Simulation summary

UAuP2 in I4/mmm
functional: LDA
formation energy: -0.5 eV per atom

Ru3Cu2Al5 in P2/m, #10
functional: LDA (VWN)
mean density of states in a window of roughly ±0.2 eV centred on E_F: 0.273 states/eV per atom

Co2Pt2NiAl5 in Amm2, #38, -1.2% strain applied along the [010] axis
functional: PBEsol+DMFT
highest long-lived on-site d-electron moment in the paramagnetic (PM) phase: 0.321 μ_B
maximum short-time (τ = 0) d-shell moment: 1.349 μ_B
ratio of the quasiparticle effective mass to the band mass: 1.406

La2W2C3 in C2/m, #12
functional: PET-OMat-S (machine-learned potential)
V/N: 17 Å^3/atom

RbClF in I4/mmm, #139
functional: LDA
remark: doubtful: it includes the strain energy of another functional's geometry
formation energy: -2.0 eV per atom

CsAgGeF6 in P312, #149
functional: PET-MAD-S 1.6 (machine-learned potential)
VRH shear modulus G: 5.31 GPa
modulus of elasticity (Hill average): 14.94 GPa
C11: 45.30 GPa
C12: 39.91 GPa
C13: 16.94 GPa
C33: 26.10 GPa

WCo3 in P4/mmm, #123
functional: PBEsol
magnetic moment per atom: 0.9 μB per atom

Mn3AsCl2Br in Pm, #6, under biaxial strain of -1.5% in the (010) plane
functional: SevenNet-0 (machine-learned potential)
V/N: 28 Å^3/atom